Calculations on the reaction Si-O + CH3OH → Si-OCH3 + H-O of one molecule with one Si-O bond in Si2N2O (amorphous) (at one 1.63 Å bond selected for low transition-state and product energies, attacked Si coordinated by 3 O and 1 N, leaving O by 2 Si, Si–O–Si angle 120°) with rev-vdW-DF2 on r2SCAN+rVV10 geometries (remark: not checked against measurements; a learned potential made the glass) yield an energy of the pre-reaction complex relative to the gas-phase molecule and the bare glass of -0.51 eV.
With r2SCAN+rVV10, we obtain for the reaction W-O + H2 → W-H + H-O of one molecule with one W-O bond in WO3 (amorphous) (single typical site: bond length 1.83 Å, W under attack with 6 O neighbors, departing O with 2 W neighbors and a bond angle of 112°) (remark: not checked against measurements; a learned potential made the glass; its cells are open ones, with large voids; the search is unsure in glasses with a metal) an energy of the pre-reaction complex relative to the gas-phase molecule and the bare glass of -0.09 eV.
Calculations on the reaction Ga-O + H2 → Ga-H + H-O of one molecule with one Ga-O bond in Ga2O3 (amorphous) (scission of a representative 1.84 Å bond, with 5 O around the attacked gallium and 3 Ga around the leaving oxygen, whose other bonds lie 99° and 129° from it) with rev-vdW-DF2 on r2SCAN+rVV10 geometries (remark: not checked against measurements; a learned potential made the glass; the search is unsure in glasses with a metal) yield an energy of the pre-reaction complex relative to the gas-phase molecule and the bare glass of 0.13 eV.
Calculations on the reaction Si-CH3 + HBr → Si-Br + CH4 of one molecule with one Si-CH3 bond in low-k organosilicate glass (SiCOH) with a 1:1 CH3:Si ratio (Si22C22O33H66 supercell) (for one 1.85 Å Si–C bond selected for low product energy, attacked Si coordinated by 2 O and 2 C, leaving C by 3 H and 1 Si, at 111°, 111° and 112° to the breaking bond) with r2SCAN on r2SCAN+rVV10 geometries (remark: not checked against measurements; the glass is a bond-switching model) yield an energy of the pre-reaction complex relative to the gas-phase molecule and the bare glass of -0.04 eV.
With PBE0-D3(BJ) on r2SCAN+rVV10 geometries, we obtain for the reaction As-Se + HCl → As-Cl + H-Se of one molecule with one As-Se bond in As2Se3 (amorphous) (at one 2.4 Å bond picked as typical, with the attacked As bonded to 3 Se, and the leaving Se to 1 Se and 1 As at an angle of 97° to the bond) (remark: not checked against measurements; a learned potential made the glass; includes a lasting rearrangement of the glass) an energy of the pre-reaction complex relative to the gas-phase molecule and the bare glass of -0.49 eV.
Calculations on the reaction P-O + H2S → P-SH + H-O of one molecule with one P-O bond in Si28B6P4O75 glass (a borophosphosilicate with Si, B and P in the atomic proportions 14:3:2) (at a single 1.57 Å bond chosen to give a low transition state and a low product, with the attacked P bonded to 4 O and the departing O bonded to 1 P and 1 Si at 151° to the bond) with PBE0-D3(BJ) on r2SCAN+rVV10 geometries (remark: not checked against measurements; the glass is a bond-switching model) yield an energy of the pre-reaction complex relative to the gas-phase molecule and the bare glass of -0.34 eV.
Calculations on the reaction Si-O + CH3OH → Si-OCH3 + H-O of one molecule with one Si-O bond in hydrogen-free silicon oxycarbide glass with 9 atomic percent carbon (simulated as Si42C10O64) (breaking one 1.67 Å bond, chosen for its low saddle-point energy, between an attacked Si with 4 O ligands and a leaving O linking 2 Si at an angle of 133°) with PBE0-D3(BJ) on r2SCAN+rVV10 geometries (remark: not checked against measurements; the glass is a bond-switching model; other bonds change too) yield an energy of the pre-reaction complex relative to the gas-phase molecule and the bare glass of -0.90 eV.
With PBE0-D3(BJ) on r2SCAN+rVV10 geometries, we obtain for the reaction Si-O + NH3 → Si-NH2 + H-O of one molecule with one Si-O bond in amorphous Zn2SiO4 (at one 1.65 Å bond picked for a low product, with the attacked Si bonded to 4 O, and the leaving O to 1 Si and 2 Zn at angles of 119° and 123° to the bond) (remark: not checked against measurements; a learned potential made the glass; other bonds change too; the search is unsure in glasses with a metal) an energy of the pre-reaction complex relative to the gas-phase molecule and the bare glass of 1.31 eV.
With r2SCAN+rVV10, we obtain for the reaction Si-CH3 + H2S → Si-SH + CH4 of one molecule with one Si-CH3 bond in a-SiC:H with 42 at.% H (modeled as Si40C44H60) (one low-TS site: 1.87 Å Si–C bond, target Si with 1 H and 3 C nearest neighbours, departing C with 3 H and 1 Si nearest neighbours at angles of 107°, 112° and 114° to the bond) (remark: not checked against measurements; the glass is a bond-switching model) an energy of the pre-reaction complex relative to the gas-phase molecule and the bare glass of -0.06 eV.
Calculations on the reaction In-O + H2 → In-H + H-O of one molecule with one In-O bond in amorphous InGaZnO4 (at one 2.2 Å bond picked for a low transition state, with the attacked In bonded to 5 O, and the leaving O to 2 Zn and 2 In at angles of 103°, 104° and 105° to the bond) with PBE0-D3(BJ) on r2SCAN+rVV10 geometries (remark: not checked against measurements; a learned potential made the glass; other bonds change too; the search is unsure in glasses with a metal; includes a lasting rearrangement of the glass) yield an energy of the pre-reaction complex relative to the gas-phase molecule and the bare glass of 0.92 eV.
Calculations on the reaction Se-Se + CH3OH → Se-OCH3 + H-Se of one molecule with one Se-Se bond in GeSe2 (amorphous) (representative 2.35 Å Se–Se bond, attacked Se with 1 Se + 1 Ge neighbours, leaving Se with 1 Se + 1 Ge at 97° to the bond) with rev-vdW-DF2 on r2SCAN+rVV10 geometries (remark: not checked against measurements; a learned potential made the glass; includes a lasting rearrangement of the glass) yield an energy of the pre-reaction complex relative to the gas-phase molecule and the bare glass of -0.44 eV.
Calculations on the reaction Ge-Se + CH3OH → Ge-OCH3 + H-Se of one molecule with one Ge-Se bond in amorphous GeSe (at one 2.58 Å bond picked as typical, with the attacked Ge bonded to 2 Se and 1 Ge, and the leaving Se to 3 Ge at angles of 92° and 93° to the bond) with r2SCAN+rVV10 (remark: not checked against measurements; a learned potential made the glass; includes a lasting rearrangement of the glass) yield an energy of the pre-reaction complex relative to the gas-phase molecule and the bare glass of -0.01 eV.